1e15 cm⁻³ doped InP of thickness 1 µm | PBE bands matched to HSE06, with golden-rule ionisation and PBE phonon scattering in an energy-diffusion equation | electric field for a hole ionisation coefficient of 10⁴ cm⁻¹ 0.392 MV/cm